First-principles data

| Compound | Space group | Case | measured | Theory | Remark | Result |
|---|---|---|---|---|---|---|
| trigonal ordered CdSe$_{0.5}$Te$_{0.5}$ | No. 156 | (11$\bar{2}$0)-oriented surface, t$_{film}$ = 6.7 Å | - | r²SCAN | - | CBM depth below vacuum 3.76 eV |
| willemite-II Si3N4 | I-43d | neutral Si vacancy, 28-atom cell | undoped Si3N4 (amorphous): band gap 5.0 eV (approximate value) | PBEsol | - | calculated width of the largest electronic gap close to E$_{F}$ 3.228 eV; calculated electronic gap between occupied and empty levels 0.000 eV |
| tetragonal ordered Hf$_{0.5}$Ti$_{0.5}$N | No. 123 | (110)-oriented surface, t$_{film}$ = 8.8 Å | - | PBE | - | nearest-neighbor distance averaged over all atoms 2.118 Å; distance between the top and bottom atomic planes of the slab 6.748 Å; minimum distance between any two atoms 2.014 Å |
| monoclinic ordered Sc$_{0.75}$In$_{0.25}$N | No. 12 | - | - | PBE | - | minimum distance between any two atoms 2.221 Å |
| tetragonal Pt$_{3}$Ag$_{2}$Au | No. 123 | - | - | PBEsol | - | cell length a 2.783 Å; c 12.23 Å; mass per unit volume 17.49 g/cc; nearest-neighbor distance averaged over all atoms 2.772 Å; mean interatomic distance between gold and its 12 nearest neighbouring atoms 2.859 Å; mean interatomic distance between silver and its 12 nearest neighbouring atoms 2.842 Å |
| orthorhombic PtNiSi$_{2}$ | No. 31 | (100)-oriented surface, t$_{film}$ = 3.5 Å | - | PBEsol | - | work function Φ 4.97 eV |
| cubic ordered Al$_{0.25}$In$_{0.75}$Sb | No. 215 | - | - | MACE-MPA-0 (machine-learned potential) | - | InSb–AlSb mixing energy (F$\bar{4}$3m endmembers as reference) -0.837 meV per atom |
| monoclinic ordered In$_{0.75}$Al$_{0.25}$N | No. 6 | - | - | GFN1-xTB (tight binding) | - | average volume per atom 16.1 Å³/atom |
| BeSnP2 | I-42d | - | - | PBE | - | mass per unit volume 3.913 g/cc; nearest-neighbor distance averaged over all atoms 2.283 Å; cell length a 5.429 Å; c 10.92 Å; mean interatomic distance between beryllium and its 4 nearest neighbouring atoms 2.197 Å |
| monoclinic Sc$_{2}$AlN$_{3}$ | No. 12 | (100)-oriented surface, t$_{film}$ = 4.6 Å | - | PBE | doubtful: it includes the strain energy of another functional's geometry | surface energy per unit area 3.00 J/m^2 |
| trigonal LaY$_{3}$O$_{6}$ | No. 156 | neutral lanthanum on the yttrium site (La$_{\mathrm{Y}}$) (site 3 of 3), supercell of 30 atoms | - | r²SCAN | - | calculated width of the largest electronic gap close to E$_{F}$ 4.554 eV; calculated electronic gap between occupied and empty levels 4.554 eV |
| PbBi | - | (010) film, about 13 Å thick (on the ordered crystal's own axes), with In for the outermost Pb | - | PBEsol | - | nearest-neighbor distance averaged over all atoms 3.256 Å; out-of-plane distance between the outermost atoms 11.73 Å; separation between a replacement atom and the closest atom in the rest of the thin film 3.236 Å |
| rhombohedral Ga$_{2}$NP | No. 160 | (11$\bar{2}$0)-oriented surface, t$_{film}$ = 3.6 Å | - | PBE | - | IP 5.67 eV |
| rhombohedral SiTiN$_{2}$ | No. 166 | manganese atom occupying a titanium lattice site (Mn$_{\mathrm{Ti}}$), 1-in-7 replacement | - | PBE | - | N(E) within ~0.4 eV of E$_{F}$ 0.252 states/eV per atom; spin polarisation near the Fermi level 9.13 %; M$_{tot}$ per cell 3.146 μB; highest spin moment of any atom 3.447 μB |
| TiP-type ZrAs | P63/mmc | neutral As-on-Zr antisite, 32-atom cell, Zr-rich | - | PBE | - | formation energy E$_{f}$ 5.66 eV |
| HfGeO4 | Cmmm | - | - | PBE | - | direction-averaged hole mass m$_{h}$ (harmonic mean) 1.772 m_0; Voigt–Reuss–Hill shear modulus 108.8 GPa; isotropic Young's modulus in the Voigt–Reuss–Hill (VRH) scheme 277.4 GPa; isotropic Poisson ratio (VRH) 0.275; speed of sound (longitudinal, polycrystalline) 6.747 km s⁻¹ |